DFT results

NiFe (space group No. 166), neutral antisite Ni on the Fe sublattice (NiFe), supercell size: 32 atoms, chemical potential limit: Ni-rich
functional: PBEsol
energy of formation: -0.2 eV

Ge$_{3}$Si (space group No. 187), neutral H in an interstitial position (H$_\text{i}$), supercell size: 32 atoms, chemical potential limit: Si-rich
functional: LDA
remark: doubtful: it includes the strain energy of another functional's geometry
energy of formation: 1.2 eV

Mg$_{2}$Cd$_{2}$SeTe$_{3}$ (space group No. 47), neutral antisite Cd on the Mg sublattice (CdMg), 32-site supercell, all Δμ = 0 relative to the elemental phases
functional: AM05
remark: doubtful: it includes the strain energy of another functional's geometry
energy of formation: 1.3 eV

CuAu-ordered Ga$_{2}$PAs, neutral H in an interstitial position (H$_\text{i}$), 32-site supercell, all Δμ = 0 relative to the elemental phases
functional: SevenNet-l3i5 (machine-learned potential)
energy of formation: 0.8 eV

CoNiSi4 (space group R-3m), neutral Ni-on-Si antisite (4-fold site), 24-atom cell, from the pure elements
functional: PBEsol
energy of formation: 1.0 eV

Zr$_{2}$In$_{3}$Al$_{3}$ (space group No. 115), neutral antisite Al on the In sublattice (AlIn) (next to 4 Al, 4 In and 4 Zr), 32-site supercell, all Δμ = 0 relative to the elemental phases
functional: LDA
remark: doubtful: it includes the strain energy of another functional's geometry
energy of formation: -0.1 eV

In5PAs4 (space group Cm), neutral Cu interstitial, 30-atom cell, from the pure elements
functional: SevenNet-0 (machine-learned potential)
energy of formation: 1.1 eV

ScAlPAs (space group No. 31), neutral antisite As on the Al sublattice (AsAl), 32-site supercell, all Δμ = 0 relative to the elemental phases
functional: PET-OMAD-S (machine-learned potential)
energy of formation: 1.4 eV

tetragonal perovskite PbTiO$_{3}$, neutral native Pb interstitial (Pb$_\text{i}$), 30-site supercell, all Δμ = 0 relative to the elemental phases
functional: PBE
remark: doubtful: it includes the strain energy of another functional's geometry
energy of formation: 8.8 eV

TiNb$_{2}$Al$_{9}$ (space group No. 12), neutral Nb vacancy defect (VNb), 36-site supercell, all Δμ = 0 relative to the elemental phases
functional: PBEsol
energy of formation: 2.7 eV

Pb$_{2}$SSe (space group No. 166), neutral antisite Se on the S sublattice (SeS), 28-site supercell, all Δμ = 0 relative to the elemental phases
functional: PBEsol
energy of formation: 0.1 eV

Sc2InGaN4 (space group R-3m), neutral Sc vacancy, 32-atom cell, from the pure elements
functional: PBE
remark: doubtful: it includes the strain energy of another functional's geometry
energy of formation: 8.4 eV